Calculated properties

According to DFT-HSE06, ZnInPS (11-20) (R3m) (16.0 Å film) has an average nearest-neighbor distance of 2.396 Å, a slab thickness d between the centres of the outermost atoms of 14.92 Å and a shortest interatomic distance of 2.338 Å.
According to DFT-r2SCAN, SrCa$_{2}$Ir (001) (Cmcm) (18.4 Å film) has an average nearest-neighbor distance of 2.969 Å, a slab thickness d between the centres of the outermost atoms of 17.38 Å and a shortest interatomic distance of 2.870 Å.
At the DFT-r2SCAN level, the (010) surface of AuAg3 (C2/m) (4.3 Å film) shows an average nearest-neighbor distance of 2.824 Å, a slab thickness d between the centres of the outermost atoms of 2.836 Å and a shortest interatomic distance of 2.777 Å.
According to DFT-r2SCAN, CrCo (001) (Pmma) (8.6 Å film) has an average nearest-neighbor distance of 2.379 Å, a slab thickness d between the centres of the outermost atoms of 6.883 Å and a shortest interatomic distance of 2.346 Å.
According to DFT-PBEsol, a (001) film of Ti2Co7 (about 12 Å thick, with Ni for the outermost Co) has an average nearest-neighbor distance of 2.349 Å, a geometric thickness (center to center of the outermost atoms) of 9.802 Å and a nearest-neighbor distance between a substituted site and the rest of the film of 2.390 Å.
At the DFT-r2SCAN level, a (001)-oriented Tl₂RuCl₂Br₄ surface (C2/m, #12) (film 17.5 angstroms in thickness) shows an average nearest-neighbor distance of 2.621 Å, a slab thickness d between the centres of the outermost atoms of 15.13 Å and a shortest interatomic distance of 2.277 Å.
At the DFT-r2SCAN level, AgCu$_{4}$Zn$_{5}$ (110) (P4/mmm) (8.1 Å film) shows an average nearest-neighbor distance of 2.516 Å, a slab thickness d between the centres of the outermost atoms of 6.741 Å and a shortest interatomic distance of 2.471 Å.
According to DFT-r2SCAN, RuIn$_{3}$ (100) (P4$_{2}$/mnm) (10.5 Å film) has an average nearest-neighbor distance of 2.670 Å, a slab thickness d between the centres of the outermost atoms of 8.918 Å and a shortest interatomic distance of 2.551 Å.
At the DFT-HSE06 level, the (10-10) surface of Rb2NaAs (P63/mmc) (9.3 Å film) shows an average nearest-neighbor distance of 3.061 Å, a slab thickness d between the centres of the outermost atoms of 9.009 Å and a shortest interatomic distance of 2.726 Å.
According to DFT-r2SCAN, Ti$_{2}$Nb$_{2}$CN$_{3}$ (110) (P4/mmm) (4.3 Å film) has an average nearest-neighbor distance of 2.110 Å, a slab thickness d between the centres of the outermost atoms of 2.409 Å and a shortest interatomic distance of 2.034 Å.
At the DFT-PBEsol level, a (11-20) film of PtAg3 (about 8 Å thick ({110} on the underlying cubic axes), with Cu for the outermost Ag) shows an average nearest-neighbor distance of 2.574 Å, a geometric thickness (center to center of the outermost atoms) of 6.500 Å and a nearest-neighbor distance between a substituted site and the rest of the film of 2.549 Å.
At the DFT-r2SCAN level, Hf$_{2}$Ti$_{4}$In$_{3}$ (100) (C2/m) (6.9 Å film) shows an average nearest-neighbor distance of 2.873 Å, a slab thickness d between the centres of the outermost atoms of 5.298 Å and a shortest interatomic distance of 2.801 Å.